Computed values

formula; symmetry; system; functional; remark; overall ΔE per removed atom [eV]
(-111) facet of HfF4; -; reaction Hf* + 4 F* + 3 H(Me2amd)(g) → Hf vacancy + HfF(Me2amd)3(g) + 3 HF(g) (Me2amd = N,N'-dimethylacetamidinate) at a top Hf atom (originally bonded to 6 F), 1.78 nm² cell; rev-vdW-DF2//r2SCAN+rVV10; r2SCAN+rVV10 missed its lab check on which materials etch; 3.66
(111) facet of BaF2; -; reaction Ba* + 2 F* + H(Me2amd)(g) → Ba vacancy + BaF(Me2amd)(g) + HF(g) (Me2amd = N,N'-dimethylacetamidinate) at a top Ba atom (originally bonded to 7 F), 1.48 nm² cell; rev-vdW-DF2//r2SCAN+rVV10; r2SCAN+rVV10 missed its lab check on which materials etch; 6.14
(111) facet of CdF2; -; reaction Cd* + 2 F* + Zn(C2H5)2(g) → Cd vacancy + CdF(C2H5)(g) + ZnF(C2H5)(g) at a top Cd atom (originally bonded to 7 F), 1.50 nm² cell; rev-vdW-DF2//r2SCAN+rVV10; r2SCAN+rVV10 missed its lab check on which materials etch; 2.96
fluorinated monoclinic HfO2(-111) surface at a F coverage of 18.3 nm⁻²; -; "reaction Hf* + 4 F* + 2 PEt3(g) → Hf vacancy + HfF4(PEt3)2(g) at a top Hf atom (originally bonded to 6 F; already out on the surface, 6.3 Å from its lattice site), in a rebuilt form of the surface, 1.31 nm² cell"; HSE06-D3(BJ)//r2SCAN+rVV10; "not checked against measurements; the surface has many rebuilt forms, and lower ones may exist; the surface is metastable, as it has a lower form"; 0.54
bulk SnF4 crystal; I4/mmm; etch reaction SnF4(s) + 2 Hdmae(g) → SnF2(dmae)2(g) + 2 HF(g) (dmae = 2-dimethylaminoethoxide); rev-vdW-DF2//r2SCAN+rVV10; only r2SCAN+rVV10 has a lab check's verdict; 0.32
bulk ZrF4; C2/c; etch reaction ZrF4(s) + 2 CF3COOH(g) → ZrF2(CF3COO)2(g) + 2 HF(g); HSE06-D3(BJ)//r2SCAN+rVV10; only r2SCAN+rVV10 has a lab check's verdict; 2.77
bulk LaF3 crystal; P-3c1; etch reaction LaF3(s) + 3 H2O(g) → La(OH)3(g) + 3 HF(g); rev-vdW-DF2//r2SCAN+rVV10; only r2SCAN+rVV10 has a lab check's verdict; 6.05
amorphous HfOF2; -; reaction Hf* + 4 F* + 2 Zn(C2H5)2(g) → Hf vacancy + HfF2(C2H5)2(g) + 2 ZnF(C2H5)(g) at a top Hf atom (originally bonded to 6 F), 1.39 nm² cell; rev-vdW-DF2//r2SCAN+rVV10; "r2SCAN+rVV10 missed its lab check on which materials etch; one site of one small amorphous model"; 4.43
bulk CaF2 crystal; Fm-3m; etch reaction CaF2(s) + HNMe2(g) → CaF(NMe2)(g) + HF(g); RPBE//r2SCAN+rVV10; only r2SCAN+rVV10 has a lab check's verdict; 4.86
sixfold-coordinated site on the α-AlF3 (01-12) surface; -; reaction Al* + 3 F* + 3 HCOOH(g) → Al vacancy + Al(HCOO)3(g) + 3 HF(g) at a top Al atom (originally bonded to 6 F), 1.92 nm² cell; ωB97M-V//r2SCAN+rVV10; r2SCAN+rVV10 missed its lab check on which materials etch; 5.34
fluorinated (110) face of rutile-phase SnO2 carrying 9.3 fluorine atoms per square nanometer; -; reaction Sn* + 4 F* + NH3(g) → Sn vacancy + SnF4(NH3)(g) at a top Sn atom (originally bonded to 5 O and 1 F), 1.29 nm² cell; RPBE//r2SCAN+rVV10; "not checked against measurements; sensitive to the slab's thickness"; 1.74
GaF3(01-12) with an extra GaF3 formula unit; -; reaction Ga* + 3 F* + Ga(NMe2)3(g) → GaF2(NMe2)(g) + GaF(NMe2)2(g) at the added Ga atom (originally bonded to 6 F), 2.01 nm² cell; r2SCAN+rVV10; this method missed its lab check on which materials etch; 2.50
bulk CuCl2 crystal; C2/m; etch reaction CuCl2(s) + Htfac(g) → CuCl(tfac)(g) + HCl(g) (tfac = trifluoroacetylacetonate); HSE06-D3(BJ)//r2SCAN+rVV10; only r2SCAN+rVV10 has a lab check's verdict; 1.75
(100) facet of LiF; -; reaction Li* + F* + Htfac(g) → Li vacancy + Li(tfac)(g) + HF(g) (tfac = trifluoroacetylacetonate) at a top Li atom (originally bonded to 5 F), 1.18 nm² cell; r2SCAN+rVV10; this method missed its lab check on which materials etch; 3.31
(110) facet of ZnF2; -; reaction Zn* + 2 F* + CH3COOH(g) → Zn vacancy + ZnF(CH3COO)(g) + HF(g) at a top Zn atom (originally bonded to 5 F), 1.65 nm² cell; ωB97M-V//r2SCAN+rVV10; r2SCAN+rVV10 missed its lab check on which materials etch; 3.63
bulk MgCl2 crystal; R-3m; etch reaction MgCl2(s) + Hdmae(g) → MgCl(dmae)(g) + HCl(g) (dmae = 2-dimethylaminoethoxide); r2SCAN+rVV10; -; 2.68
bulk NiF2 crystal; P42/mnm; etch reaction NiF2(s) + TMEDA(g) → NiF2(TMEDA)(g) (TMEDA = tetramethylethylenediamine); HSE06-D3(BJ)//r2SCAN+rVV10; "only r2SCAN+rVV10 has a lab check's verdict; another spin state is close in energy"; 1.08
SrF2(111); -; reaction Sr* + 2 F* + 2 CF3COOH(g) → Sr vacancy + Sr(CF3COO)2(g) + 2 HF(g) at a top Sr atom (originally bonded to 7 F), 1.29 nm² cell; rev-vdW-DF2//r2SCAN+rVV10; r2SCAN+rVV10 missed its lab check on which materials etch; 5.26
fluorinated (111)-oriented slab of bixbyite Y2O3 with 3.1 × 10¹⁴ fluorine atoms per cm²; -; reaction Y* + 3 F* + 2 HNMe2(g) → Y vacancy + YF(NMe2)2(g) + 2 HF(g) at a top Y atom (originally bonded to 3 O and 3 F), 1.94 nm² cell; rev-vdW-DF2//r2SCAN+rVV10; r2SCAN+rVV10 missed its lab check on which materials etch; 10.62
NiCl2(10-14) with an extra NiCl2 formula unit; -; reaction Ni* + 2 Cl* + HBr(g) → NiClBr(g) + HCl(g) at the added Ni atom (originally bonded to 4 Cl), 1.44 nm² cell; HSE06-D3(BJ)//r2SCAN+rVV10; r2SCAN+rVV10 missed its lab check on which materials etch; 1.32
bulk MnCl2 crystal; R-3m; etch reaction MnCl2(s) + 2 H2(g) → MnH2(g) + 2 HCl(g); RPBE//r2SCAN+rVV10; only r2SCAN+rVV10 has a lab check's verdict; 4.37
bulk ScF3; Pm-3m; etch reaction ScF3(s) + Hdmae(g) → ScF2(dmae)(g) + HF(g) (dmae = 2-dimethylaminoethoxide); ωB97M-V//r2SCAN+rVV10; only r2SCAN+rVV10 has a lab check's verdict; 3.30
bulk FeF3 crystal; R-3c; etch reaction FeF3(s) + 3 Hacac(g) → Fe(acac)3(g) + 3 HF(g); r2SCAN+rVV10; another spin state is close in energy; 1.69
bulk LaCl3 crystal; P63/m; etch reaction LaCl3(s) + PEt3(g) → LaCl3(PEt3)(g); rev-vdW-DF2//r2SCAN+rVV10; only r2SCAN+rVV10 has a lab check's verdict; 1.91
amorphous HfF4; -; reaction Hf* + 4 F* + 4 CH3OH(g) → Hf vacancy + Hf(OCH3)4(g) + 4 HF(g) at a top Hf atom (originally bonded to 6 F), 1.39 nm² cell; rev-vdW-DF2//r2SCAN+rVV10; "r2SCAN+rVV10 missed its lab check on which materials etch; one site of one small amorphous model"; 4.00
pristine hexagonal La2O3(0001); -; reaction La* + 3 CH3COOH(g) → La vacancy holding 3 H + La(CH3COO)3(g) at a top La atom (originally bonded to 6 O), 1.20 nm² cell; HSE06-D3(BJ)//r2SCAN+rVV10; r2SCAN+rVV10 missed its lab check on which materials etch; -1.28
fluorinated MgO(111), with 13.1 F per nm²; -; reaction Mg* + 2 F* + 2 SiCl4(g) → Mg vacancy + MgCl2(g) + 2 SiFCl3(g) at a top Mg atom (originally bonded to 3 O and 3 F), 1.22 nm² cell; HSE06-D3(BJ)//r2SCAN+rVV10; r2SCAN+rVV10 missed its lab check on which materials etch; 5.74
CoO(100) at zero adsorbate coverage; -; reaction Co* + 2 HCl(g) + 2 CO(g) → Co vacancy holding 2 H + CoCl2(CO)2(g) at a top Co atom (originally bonded to 5 O), 1.42 nm² cell; RPBE//r2SCAN+rVV10; "not checked against measurements; a structure isn't fully relaxed; another spin state is close in energy"; -2.34
bulk CuO crystal; P21/c; etch reaction CuO(s) + 2 Hacnac(g) → Cu(acnac)2(g) + H2O(g) (acnac = 4-iminopent-2-en-2-olate); RPBE//r2SCAN+rVV10; "only r2SCAN+rVV10 has a lab check's verdict; r2SCAN+rVV10 distorts this crystal's cell"; -0.33
(01-12) facet of InF3; -; reaction In* + 3 F* + 2 iPrOH(g) → In vacancy + InF(OiPr)2(g) + 2 HF(g) at a top In atom (originally bonded to 6 F), 1.17 nm² cell; rev-vdW-DF2//r2SCAN+rVV10; r2SCAN+rVV10 missed its lab check on which materials etch; 4.66
fluorinated β-Ga2O3(010), with 11.6 F per nm²; -; reaction Ga* + 3 F* + 2 CF3COOH(g) → Ga vacancy + GaF(CF3COO)2(g) + 2 HF(g) at a top Ga atom (originally bonded to 3 F and 2 O), 1.37 nm² cell; rev-vdW-DF2//r2SCAN+rVV10; "r2SCAN+rVV10 missed its lab check on which materials etch; the surface is metastable, as it has a lower form"; 3.68
MgF2(110); -; reaction Mg* + 2 F* + H(Me2amd)(g) → Mg vacancy + MgF(Me2amd)(g) + HF(g) (Me2amd = N,N'-dimethylacetamidinate) at a top Mg atom (originally bonded to 5 F), 1.58 nm² cell; r2SCAN+rVV10; this method missed its lab check on which materials etch; 6.13